Computed values

vacuum-separated HfO2 (001) slab containing 6 cation layers and constructed from the monoclinic structure (space group P21/c), with 2 H2O taken up on each face per 26 Å² cell by one-shot HSE06 on r2SCAN+rVV10 orbitals and geometries (remark: not checked against measurements; sensitive to the arrangement of H; the k-mesh can miss a band edge) -> VBM depth below the mean vacuum level of the two faces 7.08 eV, electron affinity referenced to the mean vacuum level of the two surfaces 1.23 eV, computed electronic band gap (counting any surface states) 5.9 eV
freestanding (110)-oriented film of rocksalt AlN (Fm-3m, 9 cation layers thick), bare by one-shot HSE06 on r2SCAN+rVV10 orbitals and geometries (remark: this method missed its lab check; the k-mesh can miss a band edge) -> ionisation potential from the bulk valence band maximum averaged over the two faces 6.05 eV
a free-standing (112) film of 6 cation layers cut from anatase (I41/amd) TiO2, with 1 × (3 O replaced by 2 N) on each face per 29 Å² cell by r2SCAN+rVV10 (remark: the same calculation in HSE06 missed its lab check; the k-mesh can miss a band edge) -> ionisation potential from the bulk valence band maximum averaged over the two faces 7.10 eV
a free-standing (110) film of 8 cation layers cut from monoclinic (P21/c) ZrO2, with 1 × (3 O replaced by 2 N) on each face per 39 Å² cell by one-shot HSE06 on r2SCAN+rVV10 orbitals and geometries (remark: this method missed its lab check; the k-mesh can miss a band edge) -> ionisation potential from the bulk valence band maximum averaged over the two faces 6.62 eV
free-standing (001) slab of nonpolar orthorhombic (Pbcn) Hf0.5Zr0.5O2 with 5 cation layers, indexed on a 5.0 × 5.7 × 5.2 Å cell, Hf and Zr in alternate planes, bare by r2SCAN+rVV10 (remark: the same calculation in HSE06 missed its lab check; the k-mesh can miss a band edge) -> ionisation potential from the bulk valence band maximum averaged over the two faces 7.48 eV
freestanding (001)-oriented rutile SnO2 (P42/mnm) film 3 cation layers thick, bare by one-shot HSE06 on r2SCAN+rVV10 orbitals and geometries (remark: not checked against measurements; the k-mesh can miss a band edge) -> VBM depth below the mean vacuum level of the two faces 7.37 eV
a free-standing (100) film of 8 cation layers cut from rock salt (Fm-3m) MgO, 2×2 cell, with 2 HF taken up on each face per 35 Å² cell by one-shot HSE06 on r2SCAN+rVV10 orbitals and geometries (remark: this method missed its lab check; sensitive to the arrangement of H; the k-mesh can miss a band edge) -> ionisation potential from the bulk valence band maximum averaged over the two faces 7.36 eV
free-standing α-Ga2O3(11-20) thin film (corundum, R-3c, 6 cation layers), indexed on a 5.0 × 5.0 × 13.4 Å cell, with 2 HF taken up on each face per 39 Å² cell by one-shot HSE06 on r2SCAN+rVV10 orbitals and geometries (remark: not checked against measurements; sensitive to the arrangement of H; the k-mesh can miss a band edge) -> VBM depth below the mean vacuum level of the two faces 8.89 eV, electron affinity referenced to the mean vacuum level of the two surfaces 4.22 eV, computed electronic band gap (counting any surface states) 4.7 eV
unsupported (111) thin film of fluorite-structured CeO2 (Fm-3m) with 2 cation layers, bare by r2SCAN+rVV10 (remark: not checked against measurements; the k-mesh can miss a band edge) -> VBM depth below the mean vacuum level of the two faces 6.53 eV, electron affinity referenced to the mean vacuum level of the two surfaces 4.44 eV, computed electronic band gap (counting any surface states) 2.1 eV
free-standing θ-Al2O3(001) slab (C2/m) with 2 cation layers, indexed on a 11.8 × 2.9 × 5.6 Å cell, bare by r2SCAN+rVV10 (remark: not checked against measurements; the film left that phase as it relaxed, and what it became depends on the search; the k-mesh can miss a band edge) -> VBM depth below the mean vacuum level of the two faces 6.84 eV, electron affinity referenced to the mean vacuum level of the two surfaces 3.02 eV, computed electronic band gap (counting any surface states) 3.8 eV
free-standing (01-11) film of 4 cation layers cut from hexagonal (P-3m1) La2O3, indexed on a 3.9 × 3.9 × 6.1 Å cell, bare by r2SCAN+rVV10 (remark: the same calculation in HSE06 missed its lab check; the k-mesh can miss a band edge) -> ionisation potential from the bulk valence band maximum averaged over the two faces 5.17 eV
a free-standing (100) film of 6 cation layers cut from polar orthorhombic (Pca21) Hf0.5Zr0.5O2, polar axis c, Hf and Zr in alternate planes, 1×2 cell, bare, doped with 1 Si for Hf per 51 Å² cell, dopants in the middle layers by one-shot HSE06 on r2SCAN+rVV10 orbitals and geometries (remark: not checked against measurements; includes the doped film's leaving its phase; the k-mesh can miss a band edge) -> ionisation energy (face with the higher vacuum level before doping) 8.33 eV, ionisation energy (face with the lower vacuum level before doping) 8.18 eV, electron affinity (face with the higher vacuum level before doping) 3.08 eV, electron affinity (face with the lower vacuum level before doping) 2.93 eV, computed electronic band gap (counting any surface states) 5.3 eV